## ReTe2 in P-3m1
rev-vdW-DF2 results
mass density: 9.654 g/cm3
average nearest-neighbour interatomic distance: 2.712 angstrom
a-axis length: 3.769 angstrom
c lattice constant: 6.171 angstrom
minimum pair distance r_min around Re sites: 2.712 angstrom
experiment: ReTe2 (orthorhombic, Pbca): density 9.712 g/cm³ (calculated from lattice constants)